DFT results

compound & space group & case & method & ⁷³Ge NQCC (eQV_zz/h) [MHz] & asymmetry of the EFG tensor & Voronoi spin population of the atom [electrons] & local s-channel spin population (PAW-sphere projection) [electrons] & p-orbital spin population in the atom's PAW sphere [electrons] & d-projected spin magnetization within the atom's PAW sphere [electrons] \\
\hline
rutile germanium oxide & P4$_{2}$/mnm & O vacancy defect paired with a N-for-O substitution (v$_{O}$–N$_{O}$), charge +2, spin 1/2, about C2v symmetry, nucleus: Ge with 4 O at 1.76 to 1.88 Å and 1 N at 1.86 Å, 1.86 Å from the atom with the most spin, mean of 2 alike & HSE06 & 44.4 & 0.44 & -0.011 & -0.007 & -0.012 & 0.002 \\